monoclinic As1 O3 Y1 in P21/m, monoclinic by r2SCAN → conduction-band effective mass 0.76 m_e
YbCl2 in Pbca by r2SCAN → conduction-band effective mass 0.37 m_e
monoclinic O4 Rb4 Th1 in C2/m, monoclinic by r2SCAN → conduction-band effective mass 0.72 m_e
tetragonal K2 O4 Os1 Rb1 in I-4m2, tetragonal by r2SCAN → conduction-band effective mass 13.00 m_e